Calculated properties

Within G0W0@ωB97X-D3(BJ)//ωB97X-D3(BJ), gaseous Si(tBu)Cl3 (name: (tert-butyl)trichlorosilane) is found to have an ionization energy of occupied level 7, counted from the highest, degenerate levels grouped of 13.6 eV, an ionization energy of occupied level 8, counted from the highest, degenerate levels grouped of 14.0 eV, an ionization energy of occupied level 9, counted from the highest, degenerate levels grouped of 14.7 eV, an ionization energy of occupied level 10, counted from the highest, degenerate levels grouped of 15.6 eV, an ionization energy of occupied level 11, counted from the highest, degenerate levels grouped of 16.0 eV and an ionization energy of occupied level 12, counted from the highest, degenerate levels grouped of 17.3 eV.

Within G0W0@ωB97X-D3(BJ)//ωB97X-D3(BJ), gaseous TiI3 (name: titanium triiodide) (remark: not checked against measurements) is found to have an ionization energy of occupied level 7, counted from the highest, degenerate levels grouped of 12.0 eV, an ionization energy of occupied level 8, counted from the highest, degenerate levels grouped of 12.0 eV, an ionization energy of occupied level 9, counted from the highest, degenerate levels grouped of 21.0 eV and an ionization energy of occupied level 10, counted from the highest, degenerate levels grouped of 21.2 eV.

Within G0W0@ωB97X-D3(BJ)//ωB97X-D3(BJ), gaseous Ti(OtBu)4 (name: tetrakis(tert-butoxo)titanium) (remark: not checked against measurements) is found to have an ionization energy of occupied level 7, counted from the highest, degenerate levels grouped of 12.5 eV, an ionization energy of occupied level 8, counted from the highest, degenerate levels grouped of 13.0 eV, an ionization energy of occupied level 9, counted from the highest, degenerate levels grouped of 13.0 eV, an ionization energy of occupied level 10, counted from the highest, degenerate levels grouped of 13.2 eV, an ionization energy of occupied level 11, counted from the highest, degenerate levels grouped of 13.9 eV and an ionization energy of occupied level 12, counted from the highest, degenerate levels grouped of 14.0 eV.

gaseous Ti(GeH3)(NMe2)3 (name: tris(dimethylamido)(germyl)titanium) was studied in G0W0@ωB97X-D3(BJ)//ωB97X-D3(BJ) (remark: not checked against measurements), where its ionization energy of occupied level 7, counted from the highest, degenerate levels grouped equals 14.0 eV, its ionization energy of occupied level 8, counted from the highest, degenerate levels grouped equals 15.1 eV, its ionization energy of occupied level 9, counted from the highest, degenerate levels grouped equals 15.4 eV, its ionization energy of occupied level 10, counted from the highest, degenerate levels grouped equals 15.7 eV, its ionization energy of occupied level 11, counted from the highest, degenerate levels grouped equals 16.1 eV and its ionization energy of occupied level 12, counted from the highest, degenerate levels grouped equals 16.8 eV.

gaseous WCl5(NHMe2) (name: pentachloro(dimethylamine)tungsten) was studied in G0W0@ωB97X-D3(BJ)//ωB97X-D3(BJ) (remark: not checked against measurements), where its ionization energy of occupied level 7, counted from the highest, degenerate levels grouped equals 12.5 eV, its ionization energy of occupied level 8, counted from the highest, degenerate levels grouped equals 12.5 eV, its ionization energy of occupied level 9, counted from the highest, degenerate levels grouped equals 12.8 eV, its ionization energy of occupied level 10, counted from the highest, degenerate levels grouped equals 12.9 eV, its ionization energy of occupied level 11, counted from the highest, degenerate levels grouped equals 13.2 eV and its ionization energy of occupied level 12, counted from the highest, degenerate levels grouped equals 13.5 eV.

Within G0W0@ωB97X-D3(BJ)//ωB97X-D3(BJ), gaseous RhCp(vtms) (name: (cyclopentadienyl)(vinyltrimethylsilane)rhodium) (remark: not checked against measurements) is found to have an ionization energy of occupied level 7, counted from the highest, degenerate levels grouped of 10.6 eV, an ionization energy of occupied level 8, counted from the highest, degenerate levels grouped of 10.9 eV, an ionization energy of occupied level 9, counted from the highest, degenerate levels grouped of 11.3 eV, an ionization energy of occupied level 10, counted from the highest, degenerate levels grouped of 13.1 eV, an ionization energy of occupied level 11, counted from the highest, degenerate levels grouped of 13.2 eV and an ionization energy of occupied level 12, counted from the highest, degenerate levels grouped of 13.5 eV.

gaseous Sn(NMe2)3 (name: tris(dimethylamido)tin) was studied in G0W0@ωB97X-D3(BJ)//ωB97X-D3(BJ) (remark: not checked against measurements), where its ionization energy of occupied level 7, counted from the highest, degenerate levels grouped equals 12.8 eV, its ionization energy of occupied level 8, counted from the highest, degenerate levels grouped equals 13.3 eV, its ionization energy of occupied level 9, counted from the highest, degenerate levels grouped equals 13.6 eV, its ionization energy of occupied level 10, counted from the highest, degenerate levels grouped equals 14.8 eV, its ionization energy of occupied level 11, counted from the highest, degenerate levels grouped equals 15.1 eV and its ionization energy of occupied level 12, counted from the highest, degenerate levels grouped equals 15.6 eV.

gaseous AsClBr2 (name: dibromochloroarsine) was studied in G0W0@ωB97X-D3(BJ)//ωB97X-D3(BJ), where its ionization energy of occupied level 7, counted from the highest, degenerate levels grouped equals 14.0 eV, its ionization energy of occupied level 8, counted from the highest, degenerate levels grouped equals 14.3 eV and its ionization energy of occupied level 9, counted from the highest, degenerate levels grouped equals 19.5 eV.